DFT results

formula  system  functional  remark  Bader net charge q_B of Mn at the initial site of the migration path [e]  net magnetic moment (spin) before the hop [μ_B]  nearest-neighbor distance of Mn in the initial state of migration [angstrom]  lattice strain energy of the amorphous network before the migration jump [eV]
one Mn interstitial in FSG (SiOF) with 7% F  q = +1 e, averaged over the simulation cells  r²SCAN  the glass is a bond-switching model  0.97  6  2.30  0.42